Computed values

sinoite (Si2N2O), F on the O site, 1 of 6 replaced / GGA-PBE / cell length a: 9.151 angstrom / b lattice parameter: 5.563 angstrom / c-axis length: 4.899 angstrom / average distance from the dopant site to its 2 nearest neighbors: 1.899 angstrom / ΔV_atom/V_atom: 2.411 %
chalcopyrite AgGaSe2 (space group I-42d) / GGA-PBEsol / cell length a: 5.917 angstrom / c-axis length: 11.11 angstrom / ρ: 5.733 g/cm3 / mean nearest-neighbour (NN) spacing: 2.470 angstrom / mean interatomic distance between gallium and its 4 nearest neighbouring atoms: 2.426 angstrom; vs measured: a = 5.985, c = 10.9 Å (chalcopyrite, 298 K), density 5.7 g/cm³ (chalcopyrite, 298 K)
Hf3Si3N8 (space group R3) / GGA-PBE / cell length a: 9.270 angstrom / c-axis length: 6.731 angstrom
ordered Si0.5Ge0.5 (space group P3m1, No. 156), As on the Ge site (site 5 of 6), 1 of 18 replaced / GGA-PBEsol / cell length a: 3.935 angstrom / c-axis length: 19.21 angstrom / average distance from the dopant site to its 4 nearest neighbors: 2.457 angstrom / ΔV_atom/V_atom: 0.099 %
ordered W0.5Mo0.5Te2, sheet / r²SCAN / cell length a: 3.563 angstrom / b lattice parameter: 6.170 angstrom / thickness excluding van der Waals radii: 3.585 angstrom
SrZnPF, (100) film, slab thickness of about 8 Å / GGA-PBE / cell length a: 4.045 angstrom / b lattice parameter: 9.073 angstrom / mean nearest-neighbour (NN) spacing: 2.397 angstrom / thickness excluding van der Waals radii: 6.338 angstrom
AgAlCl4 (silver aluminum chloride) (space group P-1, No. 2) / PBE+D3(BJ) / cell length a: 3.501 angstrom / b lattice parameter: 6.087 angstrom / c-axis length: 6.799 angstrom / ρ: 3.410 g/cm3 / mean nearest-neighbour (NN) spacing: 2.390 angstrom / mean interatomic distance between aluminum and its 6 nearest neighbouring atoms: 2.355 angstrom
WTi3Si3Ge (space group Pm), Al substituting for Si (next to 4 Ge, 2 Si, 4 Ti and 2 W), 16.7% Al / r²SCAN / cell length a: 4.966 angstrom / b lattice parameter: 2.903 angstrom / c-axis length: 8.376 angstrom / average distance from the dopant site to its 12 nearest neighbors: 2.803 angstrom / ΔV_atom/V_atom: 0.379 %